DFT results

compound & symmetry & system & method & result \\
\hline
Cd5S3Se2 & R3m & (11-20) surface, 4.3 Å film & MS2 & VBM depth below vacuum 6.06 eV \\
TaP4 & P4/mmm & (101) facet, 8.1 Å film & DFT-PBE & electronic density of states near the Fermi level (within about 0.2 eV) 0.556 states/eV per atom \\
Zr2TiC3 & Immm & (001) surface, 14.6 Å film & DFT-PBE & surface energy γ 3.14 J m⁻² \\
CoC2N2S2 & C2/m & nanosheet, 1 layer & rVV10 & average nearest-neighbor distance 1.410 Å; geometric thickness (center to center of the outermost atoms) 3.030 Å; a-axis lattice constant 3.637 Å; b 10.29 Å \\